formula; method; remark; result
gas-phase formation of MoO(HCOO)F3 and HF from MoOF4 and HCOOH by protonolysis; CCSD(T)//ωB97X-D3(BJ); the same calculation in ωB97M-V missed its lab check on transition metals' reaction enthalpies; reaction enthalpy at 298 K 4.9 kJ/mol
gas-phase reaction Hf(MeCp)2Me(OMe) + H2O → Hf(MeCp)Me(OH)(OMe) + MeCpH; CCSD(T)//PBE0-D3(BJ); not checked against measurements; reaction enthalpy at 298 K 8.9 kJ/mol
AlH(CH3)2 + SiH2Cl2 → Al(CH3)2Cl + SiH3Cl (gas-phase ligand exchange); ωB97M-V//ωB97X-D3(BJ); not checked against measurements; "reaction enthalpy at 298 K -77.9 kJ/mol; Gibbs energy of reaction at 100 °C and 1 bar -76.4 kJ/mol; Gibbs energy of reaction at 200 °C and 1 bar -75.8 kJ/mol; Gibbs energy of reaction at 300 °C and 1 bar -75.3 kJ/mol; Gibbs energy of reaction at 400 °C and 1 bar -74.6 kJ/mol"
gas-phase formation of Ta(CH3O)I4 and HI from TaI5 and CH3OH by protonolysis; r2SCAN-D4//ωB97X-D3(BJ); the same calculation in ωB97M-V missed its lab check on transition metals' reaction enthalpies; reaction enthalpy at 298 K -60.7 kJ/mol